Simulation summary

With strained cells' levels (r²SCAN, without spin-orbit coupling), we obtain for La3CuO6 (space group P2/m) an electron deformation potential of 0.7 eV.
With strained cells' levels (r²SCAN, without spin-orbit coupling), we obtain for KCaBiCl6 (space group No. 163) an electron deformation potential of 2.0 eV.